{"formula": "[In(C6H5O2)(H2O)5]²⁺ complex in water", "case": "octahedral, singlet, ligand bound by 1 phenolic O, protonated at phenolic O; ligand, in any protonation state: catecholate", "xc": "B3LYP-D4/C-PCM with 12 explicit outer waters", "mean bond length from In to the ligand's phenolic O [Å]": 2.111, "mean indium–oxygen distance for inner-sphere water ligands [Å]": 2.215, "number of H-bonds donated by the solute to the outer waters": 10, "number of H-bonds accepted from outer-shell waters": 4}